First-principles data

## BaLaTe2 [R3m]
r²SCAN results
N(E) within ~0.4 eV of EF: 0.525 states/eV per atom

## Ba₄Se₃Te [I4/mmm]
GGA-PBEsol results
remark: doubtful
effective mass of electrons: 0.37 m₀

## MgAu2F8 [C2/m]
r2SCAN+rVV10 results
remark: doubtful
hole effective mass mh* harmonically averaged over directions: 5.113 m₀

## Zn6SeTe5 [Pmm2]
GW (G₀W₀@r2SCAN) results
calculated widest DOS gap near the Fermi level EF: 2.222 eV
calculated E_gap (HOMO-LUMO): 2.222 eV